Calculated properties

DFT-PBE gives the (110) face of zincblende iron mononitride (F-43m, cubic) (7.5 Å slab) an avg. NN distance rNN of 1.791 Å, a slab thickness d between the centres of the outermost atoms of 6.111 Å and a closest atom–atom distance of 1.750 Å.
LAK predicts that Ag replacing Ti (Ag_Ti) in ordered Hf₀.₅Ti₀.₅B₂ (P6/mmm, hexagonal) (site fraction 1/4) (remark: doubtful: it includes the strain energy of another functional's geometry) has a substitution energy E_sub of 6.7 eV.
DFT-r2SCAN predicts that the (100) surface of Pt3Ni4 (C2/m) (5.3 Å film) has a magnetic moment of 0.7 Bohr magnetons per atom.
DFT (LDA) predicts that the (010) face of PdNiGeSi (Pmn2₁, orthorhombic) (11.1 Å slab) has a theoretical energy gap of 0.0 eV.